Calculated properties

## a-SiO<sub>2</sub> (4.1 OH/nm²), bis(2,4-dimethylpentadienyl)ruthenium adsorbed, 1.45 nm² surface unit cell
r2SCAN+rVV10 results
remark: one patch of a glass that a learned potential made; the slab has a lower form
change in the cell's dipole moment on adsorption (positive if its positive end points outward): 0.36 e Å
zero-point correction to the adsorption energy: 0.05 eV
harmonic entropy of adsorption (250 °C, 1 bar): -192 J/(mol K)

## amorphous HfO2 with 6.7 OH per nm², aniline adsorbed, 1.19 nm² cell
r2SCAN+rVV10 results
remark: one patch of a glass that a learned potential made
change in the cell's dipole moment on adsorption (positive if its positive end points outward): 0.21 e Å
zero-point correction to the adsorption energy: 0.08 eV
harmonic entropy of adsorption (250 °C, 1 bar): -194 J/(mol K)

## amorphous Si<sub>3</sub>N<sub>4</sub> with 4.3×10¹⁴ cm⁻² NH<sub>2</sub> and 4.3×10¹⁴ cm⁻² NH, bis(dimethylamino)dimethylsilane adsorbed, 1.16 nm² surface unit cell
r2SCAN+rVV10 results
remark: one patch of a glass that a learned potential made; the slab has a lower form
change in the cell's dipole moment on adsorption (positive if its positive end points outward): 0.09 e Å
zero-point correction to the adsorption energy: 0.04 eV
harmonic entropy of adsorption (250 °C, 1 bar): -194 J/(mol K)

## bare C54-phase TiSi<sub>2</sub>(001), Hf(NO3)4 adsorbed, 1.57 nm² surface unit cell
r2SCAN+rVV10 results
remark: a lower, reacted state exists; a structure isn't fully relaxed; includes a rearrangement of the surface; the slab has a lower form
change in the cell's dipole moment on adsorption (positive if its positive end points outward): -0.87 e Å
change in work function on adsorption: 0.99 eV
zero-point correction to the adsorption energy: -0.07 eV
harmonic entropy of adsorption (250 °C, 1 bar): -225 J/(mol K)

## bare TiN(100), CF3C2H4SH adsorbed, 1.16 nm² cell
r2SCAN+rVV10 results
change in the cell's dipole moment on adsorption (positive if its positive end points outward): 0.25 e Å
change in work function on adsorption: -0.41 eV
zero-point correction to the adsorption energy: 0.02 eV
harmonic entropy of adsorption (250 °C, 1 bar): -185 J/(mol K)

## clean Mo(110), phenol adsorbed, 1.12 nm² surface unit cell
r2SCAN+rVV10 results
change in the cell's dipole moment on adsorption (positive if its positive end points outward): 0.52 e Å
change in work function on adsorption: -0.88 eV
zero-point correction to the adsorption energy: -0.11 eV
harmonic entropy of adsorption (250 °C, 1 bar): -201 J/(mol K)

## clean W(110), pinacolborane adsorbed, 1.13 nm² surface unit cell
r2SCAN+rVV10 results
change in the cell's dipole moment on adsorption (positive if its positive end points outward): 0.74 e Å
change in work function on adsorption: -1.19 eV
zero-point correction to the adsorption energy: -0.08 eV
harmonic entropy of adsorption (250 °C, 1 bar): -184 J/(mol K)